Ga5NPAs3 (P1), Cm order with 37% unlike pairs by DFT-PBEsol (remark: doubtful: it relaxed to a cell whose proportions differ from the given one's by over 8%) -> cell volume per atom 19.5 Å^3/atom
Al2Ga2Se3Te3 (P2/m) by r2SCAN+D3(BJ) -> formation energy per atom -0.49 eV/atom
InGaSSe (Pmn2_1), -1% biaxial strain in the (001) plane by DFT-PBEsol (remark: doubtful: it relaxed to a cell whose proportions differ from the given one's by over 8%) -> hole eff. mass (directional harmonic avg.) 0.347 m_0, strain energy per atom 1.239 meV/atom, average in-plane stress (tensile positive) -0.713 GPa
BeMn3Te4 (P-4m2), +0.75% uniaxial strain along [110] by DFT-r2SCAN -> net magnetization 0.00 μB/atom